{"compound": "rhombohedral perovskite CsGeBr3", "system": "conduction electrons", "method": "r2SCAN+SOC", "Seebeck coefficient at 300 K and a carrier concentration of 1e+18 cm⁻³ [μV K⁻¹]": -340, "Seebeck coefficient at 300 K and a carrier concentration of 1e+19 cm⁻³ [μV K⁻¹]": -176, "Seebeck coefficient at 300 K and a carrier concentration of 1e+20 cm⁻³ [μV K⁻¹]": -95, "Seebeck coefficient at 300 K and a carrier concentration of 1e+21 cm⁻³ [μV K⁻¹]": -41}
{"compound": "SrZnPF", "space_group": "P4/nmm", "system": "at 600 K", "method": "r2SCAN", "κ_ph ∥ a [W m-1 K-1]": 3.2, "b-direction phonon thermal conductivity k_ph [W m-1 K-1]": 3.2, "phonon thermal conductivity parallel to c [W m-1 K-1]": 2.2}
{"compound": "TiSnNbO6", "space_group": "P-31c, trigonal", "method": "r2SCAN+U", "centroid of the Ti-projected phonon DOS [cm^-1]": 280, "centroid of the Sn-projected phonon DOS [cm^-1]": 171, "centroid of the Nb-projected phonon DOS [cm^-1]": 223, "centroid of the O-projected phonon DOS [cm^-1]": 419}
{"compound": "CaC2O4", "space_group": "Pmna, orthorhombic", "method": "r2SCAN", "wavenumber of the most intense Raman band [cm^-1]": 1467, "area percentage of the strongest Raman peak": 15, "scattering efficiency of the strongest Raman line [×10⁻⁹ per cm per sr]": 27, "total Raman scattering efficiency [×10⁻⁹ per cm per sr]": 180, "mean optical dielectric constant": 2.22}